Computed values

Compound & Space group & System & Theory & Remark & Result \\
\hline
hydroxylated α-cristobalite SiO$_2$(101) (single silanols, 4.9 OH/nm²) & - & band of the C-H stretch of CH bonded to two C and Hf (5 modes per cell) at the reacting site after the step O-H* + HfCp(NMe2)3 → O-Hf(C5H5)(NMe2)2* + HNMe2, cell area 1.6 nm² & PBEsol & not checked against measurements; the product may have lower forms & infrared band strength per cell for out-of-plane polarisation 9.0 km/mol \\
reaction Ir(hfac)* + O* → Ir* + CF3C(O)2CHC(CF3)O* on Ir(211) & - & hfac: hexafluoroacetylacetonate & rev-vdW-DF2 & the barrier may be too low, as DFT didn't follow the whole path; a much lower path may exist & iridium-oxygen distance in the activated complex (bond being broken) 2.87 Å; d$_{TS}$(C-O), forming bond 1.75 Å; TS imaginary mode frequency with a frozen slab (absolute value) 247 cm-1; net charge on the adsorbate at the saddle point (Bader partitioning) -1.58 e; zero-point energy correction to the forward activation energy -0.03 eV \\
InGaZnO$_4$ in the amorphous state & - & Zn atom (bonded to 4 O; 3.91 Å from the defect) at an O vacancy (charge +2; the missing O was bonded to 2 Ga and 1 Zn; nearest metals Ga at 1.6 Å, Zn at 1.9 Å, Zn at 2.5 Å, Ga at 2.8 Å and Zn at 3.1 Å) & LAK on r2SCAN geometries & such values missed their lab check; a learned potential made the glass; includes a lasting rearrangement of the glass & nuclear quadrupole coupling constant C_Q of ⁶⁷Zn -24.4 MHz \\
Mo(C6H6) adsorbed on Mo(110) precovered with 4.5 CN per nm² & - & 1.12 nm² cell & r2SCAN+rVV10//rev-vdW-DF2 & the same calculation in rev-vdW-DF2 missed its lab check on clean surfaces; the layer rearranges into a higher form than its reference, and a lower one may exist; it binds differently on the clean surface & adsorption energy penalty vs. the clean surface (positive = weaker binding) -0.28 eV \\
amorphous In-Ga-Zn oxide (In:Ga:Zn = 2:1:1) & - & O atom (bonded to 2 In and 1 Ga; to 2 In, 1 Ga and 1 Zn without the defect; 3.84 Å from the defect) at interstitial H (charge +1; as a hydroxyl; nearest metals In at 2.6 Å, Ga at 2.6 Å, In at 2.6 Å, Ga at 2.6 Å and In at 2.9 Å) & LAK on r2SCAN geometries & such values missed their lab check; a learned potential made the glass; includes a lasting rearrangement of the glass & ¹⁷O quadrupole coupling C_Q (eQV_zz/h) 5.30 MHz \\
Cu & Fm$\bar{3}$m, cubic & atomic fluorine adsorbed on the (111) surface, F at the A-type step, bound to 1 step-edge Cu, unreconstructed vicinal (557) surface, terrace width 12.4 Å, one F per 7.6 Å of step length & PBEsol & not checked against measurements; on a coarse k-mesh; may be a saddle & energy relative to the most stable step site 0.58 eV \\
an NbOI2-type monolayer of NbOCl2 & - & at -2% strain along the halogen-bridged axis with the other axis held, relaxed from a polar start & PBEsol with spin-orbit coupling & not checked against measurements & computed bandgap 0.72 eV \\
Σ17 (530)[001] symmetric tilt grain boundary in CsCl-type RhAl & - & - & PBEsol + Landauer transport & the same calculation in r2SCAN missed its lab check on pure metals' clean boundaries & resistance-area product 3.21 fΩ m²; ⟨R⟩, average electron reflection probability 58.6 %; Landauer conductance per unit cross-sectional area 0.1822 ×10¹⁵ S/m² \\
gas-phase reaction Rh(allyl)(C2H4)2 + NH3 → Rh(NH2)(C2H4)2 + propene & - & - & r2SCAN-D4//PBE0-D3(BJ) & not checked against measurements & 298 K reaction enthalpy 102.2 kJ mol⁻¹ \\
second intermediate minimum on the reaction path for Si–N bond rupture by H2O with H$_2$SO$_4$ assistance in the water-solvated SiN_x model cluster Si(NH$_2$)$_3$-N(SiH$_3$)$_2$ & - & 3 further explicit waters, etchant at 1 mol/L, its parts already together, associative path; at this point: adduct & ωB97M-V/SMD//B3LYP-D4 & - & Wiberg bond order (WBO) of the silicon–nitrogen bond to the leaving group 0.67; IAO charge on the central Si atom 1.73 e; intrinsic atomic orbital (IAO) charge of the departing nitrogen -1.34 e; Si–O Wiberg index for the newly created bond 0.71 \\
gaseous AlF2I⁻ & - & doublet, anion of: difluoroiodoaluminium & ωB97X-D3(BJ) & - & Hirshfeld charge on Al 0.15 e; Hirshfeld charge on each F atom -0.38 e; Hirshfeld charge on I -0.40 e; net Hirshfeld spin population at the Al site 0.78; integrated spin density on each F atom (Hirshfeld partitioning) 0.05; net Hirshfeld spin population at the I site 0.13 \\
interstitially dissolved nitrogen at the asymmetric 70° boundary between (10 $\bar{6}$ $\bar{4}$ 1) and (8 $\bar{6}$ $\bar{2}$ $\bar{9}$) facing planes in hcp ruthenium & - & number 118 of 130 candidate sites, most stable first, ranked by a machine-learned force field, solute areal density 0.99 nm⁻² & PBEsol & not checked against measurements & segregation energy relative to the most stable bulk Ru site (negative = bound) -0.03 eV \\